Calculated properties

GGA-PBE predicts that I2Pb (space group P31c) has a total magnetic moment per atom of 0.00 Bohr magnetons per atom.
r²SCAN gives Ga2NiSe4 (space group P1) (remark: the magnetic order is undecided) a maximum local moment m_max of 1.37 μB, a μ_0M of 0.00 T and a ferromagnetic stabilization energy relative to the lowest competing magnetic order of -1 meV per magnetic atom.
r²SCAN predicts that B3P5W (space group P3m1) has a total magnetic moment per atom of 0.00 Bohr magnetons per atom.
r²SCAN gives LaNaSr2Te4 (space group P4/nmm) an E_form of -1.81 eV per atom.
r2SCAN+U predicts that F6K2MnPd (space group Fm-3m) has a volume of 15.0 Å³ per atom.
r²SCAN gives NaCa4(BO3)3 (space group Ama2) a modulus of rigidity (G) of 45 GPa and an E-modulus of 115 GPa.
HSE predicts that FeO4V (space group F-43m) has a calculated band-gap energy of 3.86 eV. In the lab, FeO4V (P-1) shows an optical gap of 2.1 eV.
r2SCAN+rVV10 gives CsCdI3 (space group Pnma) a calculated density of 5.08 g/cc, a ΔE vs. competing phases of 27 meV per atom and a cohesion energy of 2.43 eV per atom.